TaSbSe5 [I4mm] was studied in GGA-PBE, where its atomic volume equals 47.0 Å3/atom.